Within DFT-r2SCAN, a vacant O site near the boundary between a nitrided SiO₂ film and the polar faces of the 4H polytype of SiC (0.4 Å into the amorphous SiO2 from interface 1, the Si face, (0001), of 4H-SiC against nitrided SiO2, total charge 0, reaction: Si-Si + H2O → Si-OH + H-Si) (remark: one path at one site in one model; may include a change elsewhere in the stack; an end point may not be fully relaxed; not checked against measurements) is found to have an energy of the initial state relative to the neutral site alone and H2O in the gas of -0.22 eV, an energy of the transition state relative to the neutral site alone and H2O in the gas of 0.76 eV and an energy of the final state relative to the neutral site alone and H2O in the gas of -1.18 eV.